First-principles data

- Ag₂TeI₆ in R3̄: r²SCAN+D3(BJ) atomic volume 36 Å3/atom
- Fe₂Si in P3̄m1, point defect In_Si, 1 in 12: HSE06 hybrid DFT mean density of states in a window of roughly ±0.4 eV centred on EF 0.379 states/eV per atom, degree of spin polarisation around EF -45.72 %, total spin magnetic moment of the cell 58.48 Bohr magnetons, largest single-site spin moment (m_max) 3.047 Bohr magnetons
- RuCo2CuAl4 in I4/mmm: DFT (PBEsol) lowest optical phonon frequency at Γ (imaginary shown as negative) 148.0 1/cm
- In2SnTeO8 in Cmmm, Sb substituting for Sn, 1 in 4: DFT (PBEsol) substitutional energy 0.8 eV
- ordered Ge₀.₅Si₀.₅O₂(0 0 1) surface in P4̄2₁m, 16.8 Å film: DFT (PBEsol) E_vac − E_CBM 5.3 eV
- Au₃In₃Sn in R3̄, point defect Ge_Sn, 1 in 4: DFT (PBEsol) mean density of states in a window of roughly ±0.4 eV centred on EF 0.382 states/eV per atom
- CoSO₄ in Pnma, point defect F_O (3-fold site), 1 in 32: HSE06 hybrid DFT (remark: not the ground state; doubtful: it includes the strain energy of another functional's geometry) substitutional energy 2.7 eV
- Ir2Ni5Ga in Fmmm, (110) surface, 8.3 Å film: SevenNet-l3i5 (machine-learned potential) surface energy σ 2.1 J/m2
- α-LiMgN in F4̄3m, neutral point defect v_N, 48-atom cell: DD-r²SCANH (remark: doubtful) total spin magnetic moment of the cell 0.250 Bohr magnetons, largest single-site spin moment (m_max) 0.005 Bohr magnetons
- TiAl₃, slab cut parallel to the (111) plane, about 11 Å thick: HSE06 hybrid DFT calculated E_gap 0.0 eV
- KTbS2 in R-3m, (11-20) surface, 4.0 Å film: HISS E_vac − E_CBM 1.9 eV
- KMoPO₅Cl(1 0 0) surface in P4/nmm, 9.7 Å film: r2SCAN meta-GGA E_vac − E_CBM 4.4 eV
- TiCuGeSi in P4/nmm: PET-OMat-S (machine-learned potential) (remark: without LO-TO splitting) highest-frequency Γ mode without LO–TO splitting 310 1/cm
- In4Al2N3P3 in Cm, neutral N vacancy (2-fold site), 36-atom cell: SG4 mean density of states in a window of roughly ±0.4 eV centred on EF 0.157 states/eV per atom
- In₃N₂P in Cc, point defect Se_P, 1 in 6: DFT (PBEsol) calculated HOMO-LUMO energy gap ΔEHL 0.000 eV
- AgP₃O₈(1 1 0) surface in C2/m, 4.1 Å film: DFT (PBEsol) E_vac − E_CBM 3.8 eV
- Sr₂ScPt₄Zn₃ in C222, point defect Cu_Zn (5-fold site), 1 in 9: r2SCAN meta-GGA a-axis lattice constant 6.013 Å, b 6.016 Å, c 11.12 Å, mean distance between the dopant and its 5 nearest neighbours 2.548 Å, ΔV/V (per-atom volumes) -0.295 %
- InAsS3, neutral As-on-S antisite (next to 2 As and 1 In) in a sheet, 20-atom cell: PBEsol+D3(BJ) calculated max. energy gap near EF 0.986 eV, calculated HOMO-LUMO energy gap ΔEHL 0.000 eV
- hexagonal InN, point defect F_N, 1 in 18: DFT (PBEsol) (remark: doubtful) substitutional energy -1.8 eV
- Ca3Zn2Si4 in C2/m, (010) surface, 4.1 Å film: r²SCAN+rVV10 work function φ 3.7 eV
- Mg7AuC12 in P1, middle pair: DFT (PBEsol) (remark: doubtful: the cell isn't fully relaxed) defect–defect interaction energy (negative if attractive) -0.560 eV
- Pt₄Si(1 0 0) surface in P4/nmm, 7.9 Å film: HSE06 hybrid DFT (remark: doubtful) mean density of states in a window of roughly ±0.2 eV centred on EF 0.383 states/eV per atom
- HfMoGa₆ in P4/mmm, neutral point defect Hf_Ga (next to 8 Ga and 4 Hf), 32-atom cell, from the pure elements: HSE06 hybrid DFT (remark: doubtful: it includes the strain energy of another functional's geometry) E_f 1.5 eV
- Ti2Sn in P63/mmc, W substituting for Sn, 1 in 12: r2SCAN meta-GGA (remark: doubtful) substitutional energy 1.5 eV
- Hf₃CdHg₂Ga₆ in C2/m: r2SCAN meta-GGA calculated E_gap 0.0 eV
- ZrRuAl(101̄0) surface in P6̄2m, 14.7 Å film: MS-B86bl mean density of states in a window of roughly ±0.2 eV centred on EF 0.654 states/eV per atom
- ordered Mg₀.₂Hg₀.₈Te in R3m, neutral point defect v_Te (site 4 of 5), 40-atom cell: HSE06 hybrid DFT calculated max. energy gap near EF 0.702 eV, calculated HOMO-LUMO energy gap ΔEHL 0.702 eV
- MnCoO₄ in C2/m, two-dimensional crystal, 1 layer: HISS calculated E_gap 3.6 eV
- Sn3GeS3Se5 in Pm, Ga substituting for Sn (next to 2 S and 4 Se), 1 in 6: r²SCAN+D3(BJ) (remark: doubtful: a label or description may not fit the structure that was computed) mean distance between the dopant and its 6 nearest neighbours 2.701 Å
- ordered GaP₀.₈Sb₀.₂(1 0 0) surface in I4̄, 4.4 Å film: r2SCAN meta-GGA work function φ 4.7 eV
- Zr2PdCu3In2 in P-4m2, Sn substituting for In, 1 in 8: HSEsol mean density of states in a window of roughly ±0.4 eV centred on EF 0.214 states/eV per atom
- Sc₄IrPt₂Zn in R3̄m, neutral point defect Pt_Ir, 32-atom cell: r²SCAN+SOC mean density of states in a window of roughly ±0.4 eV centred on EF 0.523 states/eV per atom